Q: What does PBE give for a MnP-type RhGe(001) slab (9.7 Å film) (remark: doubtful: it includes the strain energy of another functional's geometry)?
A: The γ_surf is 1.57 J/m².